Computed values

Calculations on a (010)-oriented surface of Pd5Au4Sn (#65) with r2SCAN yield a workfunction of 5.25 eV.